Calculations on tetragonal CsBe₄P₃ (cesium beryllium phosphide) (P4/mmm) (at a pressure of 4 GPa) with HISS yield a calculated bandgap of 1.58 eV.
When Mo2GaC (P63/mmc) is measured, the band gap is 0 eV (MAX phase, a metal, no gap). With PBEsol, we obtain for Mo₂GaC MAX phase a calculated bandgap of 0.00 eV.
Calculations on Cu3In3SeS5 (P31m) with HSE06 yield a calculated bandgap of 0.00 eV.
Calculations on Li3As (P63/mmc) with RS-DDH yield a calculated bandgap of 1.27 eV.
Experiment gives In2S3 (β, I41/amd) a band gap of 2.0 eV. Calculations on rhombohedral In₂S₃ (indium sulfide) (R3̄c) with DD-RSH-CAM yield a calculated bandgap of 1.55 eV.
Calculations on tetragonal CuPdNi₂Ge₂ (copper palladium nickel germanide) (P4mm) with HSE03 yield a calculated bandgap of 0.00 eV.
With HSE06, we obtain for trigonal Hf₂S₃Te (P3m1) a calculated bandgap of 0.00 eV.
Calculations on monoclinic WMo₂STe₂Se₃ (Cm) with rVV10 yield a calculated bandgap of 0.77 eV.